Relaxed structures from a DFT study of these cases, among others:
- the reaction HCl(g) → HCl(surface, split or whole) on initially bare tetragonal SrTiO3(001), TiO2-ended, after adsorbing 0.8 HCl per nm²
- the reaction HCl(g) → HCl(surface, split or whole) on initially bare tetragonal SrTiO3(001), TiO2-ended, after adsorbing 2.5 HCl per nm²
- the removal of one surface atom as H2O(g) on initially bare tetragonal SrTiO3(001), TiO2-ended, after adsorbing 2.5 HCl per nm²
- the reaction HCl(g) → HCl(surface, split or whole) on initially bare tetragonal SrTiO3(001), TiO2-ended, after adsorbing 5.0 HCl per nm²
- the removal of one surface atom as TiCl4(g) on initially bare tetragonal SrTiO3(001), TiO2-ended, after adsorbing 5.0 HCl per nm²
- the removal of one surface atom as H2O(g) on initially bare tetragonal SrTiO3(001), TiO2-ended, after adsorbing 5.0 HCl per nm²
- the reaction HCl(g) → HCl(surface, split or whole) on initially bare tetragonal SrTiO3(001), TiO2-ended, after adsorbing 7.4 HCl per nm²
- the removal of one surface atom as SrCl2(g) on initially bare tetragonal SrTiO3(001), TiO2-ended, after adsorbing 7.4 HCl per nm²

They can include metastable forms and reference structures, such as a clean host or a free molecule. Learned potentials proposed many of the starting structures, and made any amorphous part.

The surface at one coverage (ClHO64Sr16Ti24), relaxed in r2SCAN+rVV10 with the first 40 atoms held:
106
Lattice="11.0046 0 0 0 11.0046 0 0 0 27" pbc="T T F"
O 1.368 1.44 2.019
O 4.113 1.425 2.011
O 6.871 1.44 2.019
O 9.615 1.425 2.011
O 1.376 4.192 2.007
O 4.133 4.176 2
O 6.878 4.192 2.007
O 9.636 4.176 2
O 1.368 6.943 2.019
O 4.113 6.928 2.011
O 6.871 6.943 2.019
O 9.615 6.928 2.011
O 1.376 9.694 2.007
O 4.133 9.679 2
O 6.878 9.694 2.007
O 9.636 9.679 2
Ti 2.747 2.672 2.094
Ti 8.249 2.672 2.094
Ti 5.495 5.42 2.092
Ti 10.997 5.42 2.092
Ti 2.747 8.175 2.094
Ti 8.249 8.175 2.094
Ti 5.495 10.922 2.092
Ti 10.997 10.922 2.092
Sr -0.001 2.709 3.84
Sr 5.502 2.709 3.84
Sr 2.739 5.46 3.839
Sr 8.241 5.46 3.839
Sr -0.001 8.211 3.84
Sr 5.502 8.211 3.84
Sr 2.739 10.963 3.839
Sr 8.241 10.963 3.839
O 5.492 0.015 3.94
O 10.994 0.015 3.94
O 2.755 2.787 3.94
O 8.258 2.787 3.94
O 5.492 5.518 3.94
O 10.994 5.518 3.94
O 2.755 8.29 3.94
O 8.258 8.29 3.94
O 1.458 1.29 5.886
O 6.981 1.308 5.884
O 4.244 1.481 5.932
O 9.722 1.508 5.909
Ti 8.252 2.676 5.888
O 1.26 4.065 5.886
O 6.78 4.062 5.892
O 4.034 4.261 5.902
O 9.516 4.266 5.9
Ti 5.49 5.423 5.89
Ti 10.99 5.418 5.886
O 1.467 6.813 5.881
O 6.978 6.821 5.885
O 4.222 7.013 5.895
O 9.716 7.023 5.933
Ti 2.746 8.171 5.891
Ti 8.246 8.195 5.889
O 1.269 9.555 5.888
O 6.778 9.562 5.851
O 4.026 9.758 5.928
O 9.52 9.767 5.894
Ti 0.002 10.933 5.883
Ti 5.48 10.932 5.892
Ti 2.752 2.679 5.982
O 2.731 2.775 7.815
O 0 5.53 7.844
O 5.538 5.555 7.835
O 2.729 8.271 7.848
Sr 2.708 0.001 7.934
Sr 0.026 2.702 7.936
Sr 5.461 2.731 7.934
O 8.239 2.771 7.851
Sr 2.746 5.422 7.928
Sr 8.232 5.451 7.91
Sr 0.006 8.22 7.916
Sr 5.474 8.21 7.892
O 8.182 8.367 7.88
O 5.628 10.941 7.88
Sr 8.266 10.993 7.864
O 10.989 10.996 7.851
Ti 5.363 0.04 9.704
O 1.373 1.428 9.722
O 4.124 1.37 9.663
Ti 8.245 2.675 9.691
O 1.391 4.169 9.719
O 4.168 4.156 9.678
Ti 5.478 5.41 9.685
Ti 10.994 5.42 9.676
O 9.614 6.904 9.741
Ti 8.273 8.133 9.711
Ti 2.737 8.152 9.688
Ti 11 10.917 9.697
O 6.883 1.432 9.812
O 9.617 1.415 9.773
O 6.903 4.215 9.773
O 9.66 4.169 9.773
O 1.359 6.93 9.782
O 4.098 6.9 9.757
O 6.851 7.013 9.78
O 4.215 9.631 9.756
O 1.399 9.696 9.782
O 9.64 9.675 9.812
Ti 2.645 2.717 9.981
O 7.019 9.798 10.223
H 7.666 10.441 10.55
Cl 2.808 2.761 12.228

The surface at one coverage (Cl3H3O64Sr16Ti24), relaxed in r2SCAN+rVV10 with the first 40 atoms held:
110
Lattice="11.0046 0 0 0 11.0046 0 0 0 27" pbc="T T F"
O 1.368 1.44 2.019
O 4.113 1.425 2.011
O 6.871 1.44 2.019
O 9.615 1.425 2.011
O 1.376 4.192 2.007
O 4.133 4.176 2
O 6.878 4.192 2.007
O 9.636 4.176 2
O 1.368 6.943 2.019
O 4.113 6.928 2.011
O 6.871 6.943 2.019
O 9.615 6.928 2.011
O 1.376 9.694 2.007
O 4.133 9.679 2
O 6.878 9.694 2.007
O 9.636 9.679 2
Ti 2.747 2.672 2.094
Ti 8.249 2.672 2.094
Ti 5.495 5.42 2.092
Ti 10.997 5.42 2.092
Ti 2.747 8.175 2.094
Ti 8.249 8.175 2.094
Ti 5.495 10.922 2.092
Ti 10.997 10.922 2.092
Sr -0.001 2.709 3.84
Sr 5.502 2.709 3.84
Sr 2.739 5.46 3.839
Sr 8.241 5.46 3.839
Sr -0.001 8.211 3.84
Sr 5.502 8.211 3.84
Sr 2.739 10.963 3.839
Sr 8.241 10.963 3.839
O 5.492 0.015 3.94
O 10.994 0.015 3.94
O 2.755 2.787 3.94
O 8.258 2.787 3.94
O 5.492 5.518 3.94
O 10.994 5.518 3.94
O 2.755 8.29 3.94
O 8.258 8.29 3.94
O 6.958 1.311 5.845
O 4.228 1.506 5.844
O 6.96 6.815 5.835
O 1.478 1.31 5.877
O 9.697 1.487 5.882
Ti 2.741 2.69 5.879
Ti 8.258 2.695 5.863
O 6.779 4.069 5.882
O 9.537 4.223 5.944
Ti 5.481 5.474 5.875
O 1.472 6.788 5.854
O 4.237 6.993 5.889
O 9.702 6.991 5.917
Ti 8.272 8.188 5.88
O 1.286 9.55 5.901
O 6.774 9.581 5.934
O 9.511 9.717 5.932
Ti 5.495 10.961 5.873
O 1.301 4.034 5.953
O 4.038 4.255 5.976
Ti 0.015 5.455 5.981
Ti 2.731 8.198 5.957
O 4.043 9.754 5.951
Ti 10.998 10.937 5.969
O 10.989 0.053 7.809
O 8.137 2.722 7.832
Sr 5.508 2.765 7.785
Sr 8.263 5.456 7.825
O 2.718 8.202 7.841
Sr 5.473 8.234 7.832
O 5.484 0.159 7.877
O 2.852 2.627 7.88
Sr 10.972 2.68 7.887
O 0.028 5.579 7.853
O 5.601 5.589 7.877
O 8.1 8.174 7.875
Sr 2.704 10.955 7.875
Sr 8.325 10.975 7.851
Sr 2.697 5.565 7.956
Sr 0.09 8.232 7.974
O 1.383 4.127 9.643
O 9.614 4.07 9.632
O 9.636 9.567 9.643
O 1.344 1.421 9.736
O 9.499 1.375 9.694
Ti 8.239 2.642 9.665
Ti 2.63 2.812 9.677
O 4.162 4.066 9.724
Ti 5.488 5.366 9.699
O 9.485 6.808 9.7
O 4.114 6.886 9.722
Ti 8.374 8.281 9.678
O 4.184 9.647 9.654
O 1.398 9.709 9.666
Ti 5.627 11 9.688
O 6.718 1.511 9.831
O 6.92 4.274 9.782
O 6.896 9.716 9.782
Ti 10.815 5.372 9.903
O 1.29 6.947 9.872
Ti 2.965 8.312 9.927
Ti 0.124 10.955 9.962
O 3.966 1.227 10.247
O 6.71 7.056 10.212
H 6.066 7.667 10.6
H 3.354 0.601 10.664
H 1.19 7.058 10.837
Cl 10.957 5.435 12.158
Cl 2.792 8.375 12.184
Cl 10.951 10.965 12.189

The surface at one coverage (Cl6H6O64Sr16Ti24), relaxed in r2SCAN+rVV10 with the first 40 atoms held:
116
Lattice="11.0046 0 0 0 11.0046 0 0 0 27" pbc="T T F"
O 1.368 1.44 2.019
O 4.113 1.425 2.011
O 6.871 1.44 2.019
O 9.615 1.425 2.011
O 1.376 4.192 2.007
O 4.133 4.176 2
O 6.878 4.192 2.007
O 9.636 4.176 2
O 1.368 6.943 2.019
O 4.113 6.928 2.011
O 6.871 6.943 2.019
O 9.615 6.928 2.011
O 1.376 9.694 2.007
O 4.133 9.679 2
O 6.878 9.694 2.007
O 9.636 9.679 2
Ti 2.747 2.672 2.094
Ti 8.249 2.672 2.094
Ti 5.495 5.42 2.092
Ti 10.997 5.42 2.092
Ti 2.747 8.175 2.094
Ti 8.249 8.175 2.094
Ti 5.495 10.922 2.092
Ti 10.997 10.922 2.092
Sr -0.001 2.709 3.84
Sr 5.502 2.709 3.84
Sr 2.739 5.46 3.839
Sr 8.241 5.46 3.839
Sr -0.001 8.211 3.84
Sr 5.502 8.211 3.84
Sr 2.739 10.963 3.839
Sr 8.241 10.963 3.839
O 5.492 0.015 3.94
O 10.994 0.015 3.94
O 2.755 2.787 3.94
O 8.258 2.787 3.94
O 5.492 5.518 3.94
O 10.994 5.518 3.94
O 2.755 8.29 3.94
O 8.258 8.29 3.94
O 6.912 1.347 5.833
O 1.328 4.115 5.82
O 6.912 6.849 5.833
O 1.328 9.617 5.82
O 1.401 1.357 5.87
Ti 2.743 2.715 5.926
O 6.838 4.095 5.853
O 4.084 4.177 5.926
Ti 5.519 5.442 5.919
Ti 11 5.467 5.861
O 1.401 6.859 5.87
Ti 2.743 8.217 5.926
O 6.838 9.598 5.853
O 4.084 9.68 5.926
Ti 5.519 10.945 5.919
Ti 11 10.969 5.861
O 4.135 1.435 5.969
O 9.689 1.42 5.953
Ti 8.232 2.713 5.95
O 9.595 4.193 5.953
O 4.135 6.938 5.969
O 9.689 6.922 5.953
Ti 8.232 8.215 5.95
O 9.595 9.695 5.953
O 5.604 0.019 7.82
O 8.166 2.721 7.827
Sr 10.981 2.787 7.78
Sr 2.774 5.458 7.766
O 5.604 5.522 7.819
O 8.167 8.223 7.827
Sr 10.981 8.29 7.78
Sr 2.774 10.96 7.766
Sr 8.188 0.037 7.871
Sr 5.562 2.664 7.865
O 2.558 2.858 7.876
O 0.191 5.421 7.889
Sr 8.188 5.54 7.872
Sr 5.562 8.166 7.865
O 2.558 8.361 7.876
O 0.191 10.923 7.889
O 4.086 1.272 9.504
O 4.086 6.774 9.503
O 9.632 1.438 9.59
O 4.106 4.05 9.552
O 9.627 4.202 9.603
O 9.632 6.94 9.59
O 4.106 9.552 9.552
O 9.627 9.705 9.603
Ti 10.911 0.213 9.668
O 1.353 1.433 9.728
O 6.861 4.101 9.668
Ti 10.911 5.715 9.668
O 1.353 6.935 9.728
O 6.861 9.603 9.668
Ti 2.874 2.515 9.777
Ti 5.427 5.265 9.775
Ti 2.874 8.017 9.777
Ti 5.426 10.767 9.774
O 6.86 1.341 9.856
Ti 8.346 2.952 9.873
O 6.86 6.842 9.856
Ti 8.346 8.455 9.873
H 6.932 1.311 10.827
H 6.934 6.812 10.827
Cl 1.298 4.236 10.961
Cl 1.299 9.738 10.96
O 3.48 2.497 11.82
O 3.48 7.999 11.82
H 4.095 1.763 12.037
H 4.095 7.265 12.037
Cl 8.322 2.758 12.128
H 3.876 3.323 12.144
Cl 5.236 5.428 12.126
Cl 8.322 8.259 12.128
H 3.876 8.826 12.144
Cl 5.236 10.931 12.126

The surface at one coverage (Cl9H9O64Sr16Ti24), relaxed in r2SCAN+rVV10 with the first 40 atoms held:
122
Lattice="11.0046 0 0 0 11.0046 0 0 0 27" pbc="T T F"
O 1.368 1.44 2.019
O 4.113 1.425 2.011
O 6.871 1.44 2.019
O 9.615 1.425 2.011
O 1.376 4.192 2.007
O 4.133 4.176 2
O 6.878 4.192 2.007
O 9.636 4.176 2
O 1.368 6.943 2.019
O 4.113 6.928 2.011
O 6.871 6.943 2.019
O 9.615 6.928 2.011
O 1.376 9.694 2.007
O 4.133 9.679 2
O 6.878 9.694 2.007
O 9.636 9.679 2
Ti 2.747 2.672 2.094
Ti 8.249 2.672 2.094
Ti 5.495 5.42 2.092
Ti 10.997 5.42 2.092
Ti 2.747 8.175 2.094
Ti 8.249 8.175 2.094
Ti 5.495 10.922 2.092
Ti 10.997 10.922 2.092
Sr -0.001 2.709 3.84
Sr 5.502 2.709 3.84
Sr 2.739 5.46 3.839
Sr 8.241 5.46 3.839
Sr -0.001 8.211 3.84
Sr 5.502 8.211 3.84
Sr 2.739 10.963 3.839
Sr 8.241 10.963 3.839
O 5.492 0.015 3.94
O 10.994 0.015 3.94
O 2.755 2.787 3.94
O 8.258 2.787 3.94
O 5.492 5.518 3.94
O 10.994 5.518 3.94
O 2.755 8.29 3.94
O 8.258 8.29 3.94
O 1.397 1.369 5.822
O 6.897 1.368 5.822
O 1.349 4.118 5.833
O 6.849 4.119 5.831
O 1.395 6.87 5.821
O 6.898 6.87 5.822
O 1.348 9.622 5.832
O 6.85 9.622 5.833
Ti 2.73 2.694 5.914
Ti 8.233 2.694 5.921
Ti 0.009 5.445 5.922
Ti 5.512 5.445 5.921
Ti 2.73 8.196 5.921
Ti 8.233 8.196 5.922
Ti 0.009 10.946 5.922
Ti 5.513 10.946 5.92
O 4.139 1.414 5.955
O 9.643 1.413 5.952
O 4.104 4.163 5.964
O 9.607 4.164 5.962
O 4.141 6.915 5.952
O 9.644 6.916 5.954
O 4.105 9.667 5.962
O 9.607 9.666 5.963
Sr 0.007 2.698 7.764
Sr 5.516 2.7 7.763
Sr 2.731 5.453 7.763
Sr 8.234 5.45 7.765
Sr 0.011 8.201 7.767
Sr 5.512 8.199 7.765
Sr 2.731 10.95 7.764
Sr 8.234 10.953 7.766
O 0.172 0.037 7.854
O 5.674 0.038 7.856
O 2.567 2.778 7.86
O 8.073 2.779 7.854
O 0.172 5.538 7.854
O 5.674 5.536 7.855
O 2.57 8.278 7.853
O 8.072 8.281 7.854
O 9.458 1.26 9.55
O 4.287 4.009 9.548
O 9.79 4.011 9.546
O 3.957 6.76 9.549
O 9.459 6.762 9.55
O 4.288 9.513 9.545
O 9.788 9.514 9.546
O 3.952 1.259 9.553
Ti 2.899 2.712 9.804
Ti 8.403 2.712 9.824
Ti 5.342 5.463 9.823
Ti 10.844 5.463 9.823
Ti 2.902 8.212 9.825
Ti 8.404 8.214 9.824
Ti 5.343 10.964 9.82
Ti 10.843 10.966 9.824
O 1.094 1.77 9.899
O 6.596 1.768 9.895
O 1.648 4.518 9.894
O 7.149 4.518 9.893
O 1.096 7.267 9.897
O 6.597 7.269 9.896
O 1.645 10.018 9.892
O 7.147 10.02 9.895
H 0.771 2.065 10.768
H 6.278 2.055 10.768
H 1.97 4.815 10.762
H 7.469 4.808 10.765
H 0.777 7.557 10.769
H 6.278 7.559 10.767
H 1.957 10.294 10.771
H 7.467 10.309 10.767
Cl 5.319 0.053 12.072
Cl 10.828 0.052 12.071
Cl 2.924 2.82 12.081
Cl 8.431 2.805 12.073
Cl 5.319 5.549 12.073
Cl 10.821 5.552 12.073
Cl 2.928 8.302 12.069
Cl 8.429 8.306 12.073
H 2.773 0.928 13.729
Cl 2.57 0.104 14.693

The surface at one coverage (Cl9H9O64Sr16Ti24), relaxed in r2SCAN+rVV10 with the first 40 atoms held:
122
Lattice="11.0046 0 0 0 11.0046 0 0 0 27" pbc="T T F"
O 1.368 1.44 2.019
O 4.113 1.425 2.011
O 6.871 1.44 2.019
O 9.615 1.425 2.011
O 1.376 4.192 2.007
O 4.133 4.176 2
O 6.878 4.192 2.007
O 9.636 4.176 2
O 1.368 6.943 2.019
O 4.113 6.928 2.011
O 6.871 6.943 2.019
O 9.615 6.928 2.011
O 1.376 9.694 2.007
O 4.133 9.679 2
O 6.878 9.694 2.007
O 9.636 9.679 2
Ti 2.747 2.672 2.094
Ti 8.249 2.672 2.094
Ti 5.495 5.42 2.092
Ti 10.997 5.42 2.092
Ti 2.747 8.175 2.094
Ti 8.249 8.175 2.094
Ti 5.495 10.922 2.092
Ti 10.997 10.922 2.092
Sr -0.001 2.709 3.84
Sr 5.502 2.709 3.84
Sr 2.739 5.46 3.839
Sr 8.241 5.46 3.839
Sr -0.001 8.211 3.84
Sr 5.502 8.211 3.84
Sr 2.739 10.963 3.839
Sr 8.241 10.963 3.839
O 5.492 0.015 3.94
O 10.994 0.015 3.94
O 2.755 2.787 3.94
O 8.258 2.787 3.94
O 5.492 5.518 3.94
O 10.994 5.518 3.94
O 2.755 8.29 3.94
O 8.258 8.29 3.94
O 1.33 4.077 5.848
O 4.141 4.136 5.818
O 6.833 4.076 5.844
O 9.642 4.135 5.816
O 4.198 6.942 5.848
O 9.701 6.943 5.844
O 4.163 1.421 5.867
O 9.664 1.423 5.871
Ti 2.714 2.797 5.89
Ti 8.216 2.798 5.885
Ti 5.448 5.465 5.897
Ti 10.95 5.465 5.897
O 1.376 6.894 5.861
O 6.878 6.894 5.86
Ti 2.721 8.136 5.919
Ti 8.223 8.136 5.92
O 1.345 9.623 5.947
O 6.848 9.623 5.948
O 4.101 9.675 5.86
O 9.603 9.676 5.858
Ti 5.452 10.96 5.895
Ti 10.955 10.96 5.895
O 1.414 1.375 5.954
O 6.918 1.375 5.956
Sr 2.754 0.011 7.69
Sr 8.256 0.01 7.688
Sr 5.451 2.77 7.68
Sr 10.957 2.773 7.679
Sr 5.46 8.237 7.74
Sr 10.961 8.237 7.738
O 2.876 2.706 7.9
O 8.375 2.716 7.904
O 5.493 5.414 7.869
O 10.978 5.42 7.868
O 2.853 8.339 7.873
O 8.359 8.337 7.874
O 5.359 10.997 7.896
O 10.86 10.993 7.896
H 3.346 5.975 9.057
H 8.827 5.96 9.104
O 1.144 1.591 9.614
O 6.65 1.595 9.619
Ti 0.197 5.529 9.637
Ti 5.711 5.526 9.638
O 1.584 9.82 9.631
O 7.087 9.821 9.629
Ti 2.613 2.758 9.712
Ti 8.123 2.763 9.705
O 3.849 6.471 9.723
O 9.347 6.468 9.747
O 1.175 7.064 9.714
O 6.678 7.068 9.714
Ti 2.607 8.32 9.725
Ti 8.109 8.318 9.729
Ti 0.153 0.045 9.796
Ti 5.659 0.048 9.795
O 1.655 4.336 9.837
O 3.817 1.018 9.88
O 9.316 1.018 9.879
O 7.167 4.339 9.862
O 4.427 9.233 9.875
O 9.931 9.232 9.878
O 4.461 3.78 9.984
O 9.963 3.771 9.991
H 10.447 3.248 10.65
H 4.935 3.255 10.648
H 3.536 0.731 10.766
H 9.028 0.721 10.76
H 4.718 8.972 10.765
H 10.222 8.971 10.768
Sr 2.864 5.41 11.86
Sr 8.364 5.42 11.929
Cl 2.747 8.257 12.13
Cl 8.242 8.273 12.134
Cl 0.074 10.97 12.083
Cl 5.575 10.959 12.082
Cl 2.668 2.588 12.177
Cl 8.166 2.554 12.201
Cl 0.109 5.626 12.27
Cl 5.591 5.64 12.273
H 8.395 3.527 14.411
Cl 8.435 4.704 14.948

The surface at one coverage (Cl12H12O64Sr16Ti24), relaxed in r2SCAN+rVV10 with the first 40 atoms held:
128
Lattice="11.0046 0 0 0 11.0046 0 0 0 27" pbc="T T F"
O 1.368 1.44 2.019
O 4.113 1.425 2.011
O 6.871 1.44 2.019
O 9.615 1.425 2.011
O 1.376 4.192 2.007
O 4.133 4.176 2
O 6.878 4.192 2.007
O 9.636 4.176 2
O 1.368 6.943 2.019
O 4.113 6.928 2.011
O 6.871 6.943 2.019
O 9.615 6.928 2.011
O 1.376 9.694 2.007
O 4.133 9.679 2
O 6.878 9.694 2.007
O 9.636 9.679 2
Ti 2.747 2.672 2.094
Ti 8.249 2.672 2.094
Ti 5.495 5.42 2.092
Ti 10.997 5.42 2.092
Ti 2.747 8.175 2.094
Ti 8.249 8.175 2.094
Ti 5.495 10.922 2.092
Ti 10.997 10.922 2.092
Sr -0.001 2.709 3.84
Sr 5.502 2.709 3.84
Sr 2.739 5.46 3.839
Sr 8.241 5.46 3.839
Sr -0.001 8.211 3.84
Sr 5.502 8.211 3.84
Sr 2.739 10.963 3.839
Sr 8.241 10.963 3.839
O 5.492 0.015 3.94
O 10.994 0.015 3.94
O 2.755 2.787 3.94
O 8.258 2.787 3.94
O 5.492 5.518 3.94
O 10.994 5.518 3.94
O 2.755 8.29 3.94
O 8.258 8.29 3.94
O 1.285 4.002 5.837
O 4.072 4.147 5.795
O 9.589 4.175 5.827
O 4.302 7.001 5.813
O 9.567 9.708 5.836
Ti 5.42 0.006 5.909
Ti 10.999 0.053 5.915
O 1.46 1.294 5.949
O 6.978 1.286 5.933
O 4.213 1.44 5.877
O 9.733 1.434 5.853
Ti 2.681 2.822 5.918
Ti 8.193 2.817 5.906
O 6.779 4.009 5.892
Ti 5.32 5.454 5.934
Ti 10.918 5.51 5.917
O 1.447 6.835 5.851
O 9.748 6.979 5.854
Ti 2.687 8.178 5.926
Ti 8.319 8.356 5.923
O 6.807 9.479 5.898
O 1.319 9.558 5.949
O 4.071 9.709 5.868
O 7.058 6.685 6.071
H 7.614 6.093 6.603
Sr 10.963 2.801 7.712
Sr 2.779 0.006 7.756
Sr 8.256 0.048 7.77
Sr 5.453 2.765 7.753
O 0.015 5.422 7.845
Sr 10.985 8.248 7.777
Sr 5.449 8.268 7.756
O 2.859 2.703 7.878
O 8.413 2.654 7.869
O 5.339 5.42 7.852
O 2.86 8.312 7.881
O 8.396 8.403 7.861
O 5.415 10.967 7.885
O 10.859 10.973 7.884
H 3.249 5.885 9.287
H 8.691 5.804 9.533
O 1.174 1.556 9.605
O 6.71 1.56 9.629
O 7.112 4.312 9.595
Ti 5.689 5.539 9.643
Ti 0.142 5.554 9.648
O 6.667 7.062 9.603
O 1.57 9.791 9.631
Ti 2.609 2.816 9.736
Ti 8.139 2.833 9.698
O 9.35 6.5 9.695
O 1.134 7.071 9.724
Ti 8.136 8.252 9.727
O 7.097 9.778 9.665
Ti 0.167 0.05 9.817
Ti 5.706 0.037 9.835
O 1.648 4.341 9.824
O 3.806 6.453 9.844
Ti 2.606 8.283 9.754
O 3.87 1.013 9.858
O 9.348 1.012 9.909
O 9.975 3.754 9.861
O 4.416 9.22 9.896
O 9.928 9.21 9.909
O 4.449 3.747 9.965
H 3.562 0.737 10.738
H 4.911 3.25 10.658
H 10.344 3.375 10.674
H 9.011 0.696 10.762
H 10.249 8.927 10.78
H 4.711 8.971 10.789
Cl 2.647 2.559 12.145
Cl 8.19 2.82 12.138
Cl 5.735 5.533 12.109
Cl 8.198 8.148 12.143
Cl 2.668 8.305 12.148
Cl 0.089 10.951 12.118
Cl 5.614 10.973 12.105
Sr 2.88 5.438 12.203
Cl 10.988 5.492 12.187
Sr 8.307 5.494 13.454
H 10.13 2.679 14.107
H 10.119 8.281 14.1
Cl 3.468 5.426 14.997
Cl 10.062 3.486 15.11
Cl 10.045 7.494 15.119
H 4.938 5.436 15.218
Cl 6.538 5.44 15.604

The surface at one coverage (Cl18H18O64Sr16Ti24), relaxed in r2SCAN+rVV10 with the first 40 atoms held:
140
Lattice="11.0046 0 0 0 11.0046 0 0 0 27" pbc="T T F"
O 1.368 1.44 2.019
O 4.113 1.425 2.011
O 6.871 1.44 2.019
O 9.615 1.425 2.011
O 1.376 4.192 2.007
O 4.133 4.176 2
O 6.878 4.192 2.007
O 9.636 4.176 2
O 1.368 6.943 2.019
O 4.113 6.928 2.011
O 6.871 6.943 2.019
O 9.615 6.928 2.011
O 1.376 9.694 2.007
O 4.133 9.679 2
O 6.878 9.694 2.007
O 9.636 9.679 2
Ti 2.747 2.672 2.094
Ti 8.249 2.672 2.094
Ti 5.495 5.42 2.092
Ti 10.997 5.42 2.092
Ti 2.747 8.175 2.094
Ti 8.249 8.175 2.094
Ti 5.495 10.922 2.092
Ti 10.997 10.922 2.092
Sr -0.001 2.709 3.84
Sr 5.502 2.709 3.84
Sr 2.739 5.46 3.839
Sr 8.241 5.46 3.839
Sr -0.001 8.211 3.84
Sr 5.502 8.211 3.84
Sr 2.739 10.963 3.839
Sr 8.241 10.963 3.839
O 5.492 0.015 3.94
O 10.994 0.015 3.94
O 2.755 2.787 3.94
O 8.258 2.787 3.94
O 5.492 5.518 3.94
O 10.994 5.518 3.94
O 2.755 8.29 3.94
O 8.258 8.29 3.94
Ti 8.238 2.649 5.841
O 1.357 4.149 5.821
Ti 2.736 8.151 5.841
O 6.859 9.652 5.821
O 1.341 1.442 5.887
O 4.139 1.432 5.893
O 9.639 1.445 5.883
O 6.851 1.457 5.858
Ti 2.748 2.651 5.894
O 4.158 4.139 5.859
O 6.85 4.142 5.869
O 9.66 4.132 5.904
Ti 5.501 5.372 5.853
Ti 10.997 5.402 5.894
O 4.137 6.947 5.884
O 6.843 6.944 5.887
O 9.642 6.935 5.894
O 1.349 6.96 5.858
Ti 8.25 8.154 5.894
O 1.347 9.645 5.869
O 4.158 9.635 5.904
O 9.66 9.641 5.858
Ti -0.001 10.875 5.853
Ti 5.494 10.904 5.894
Sr 0.059 2.782 7.648
Sr 5.561 8.284 7.648
Sr 5.38 2.577 7.858
O 2.728 2.955 7.921
O 0.196 5.494 7.916
Sr 10.882 8.079 7.858
O 8.23 8.458 7.921
O 5.698 10.996 7.916
Cl 8.226 2.74 8.392
Cl 5.399 5.452 8.405
Cl 2.723 8.242 8.392
Cl 10.901 10.954 8.405
H 2.696 2.157 8.491
H 10.423 5.453 8.508
H 8.199 7.66 8.492
H 4.921 10.956 8.508
Sr 2.459 5.17 9.239
Sr 7.961 10.673 9.241
Cl 3.185 0.584 9.849
Cl 8.687 6.089 9.85
O 5.653 2.265 10.328
O 0.149 7.771 10.329
Cl 0.425 3.474 10.37
Cl 5.927 8.975 10.37
H 10.039 1.619 10.503
H 4.536 7.121 10.502
O 9.205 1.192 10.76
O 3.702 6.693 10.759
O 3.717 3.932 11.353
O 9.218 9.436 11.355
Ti 4.37 2.084 11.507
Ti 9.871 7.587 11.508
Sr 7.684 3.218 11.627
Sr 2.18 8.723 11.624
H 10.806 5.093 11.712
H 5.303 10.594 11.713
O 5.906 5.468 12.129
O 0.404 10.971 12.129
Ti 4.064 5.459 12.242
Ti 9.567 10.963 12.244
O 5.001 0.29 12.32
O 10.503 5.794 12.32
O 2.628 1.787 12.603
O 8.13 7.29 12.604
O 7.73 0.612 12.722
O 2.227 6.112 12.72
O 5.598 2.533 13.01
O 0.097 8.036 13.011
Cl 10.261 2.4 13.323
Cl 4.757 7.902 13.321
Ti 1.298 1.067 13.372
Ti 6.799 6.569 13.372
H 5.24 3.169 13.681
H 10.744 8.672 13.682
Ti 6.306 0.754 13.769
O 7.875 4.754 13.784
Ti 0.805 6.257 13.768
O 2.373 10.255 13.783
H 8.742 5.054 14.218
H 3.241 10.554 14.217
H 7.501 4.131 14.454
H 2.351 4.227 14.529
O 1.39 4.428 14.476
Cl 4.325 4.697 14.537
H 2 9.632 14.453
H 7.855 9.73 14.527
O 6.894 9.93 14.474
Cl 9.83 10.201 14.539
H 0.924 3.929 15.164
H 6.428 9.428 15.16
Cl 7.302 2.152 15.334
Cl 1.807 7.652 15.333
Cl 4.583 0.306 15.357
Cl 10.085 5.812 15.356
Cl 1.406 1.503 15.607
Cl 6.9 7.003 15.608
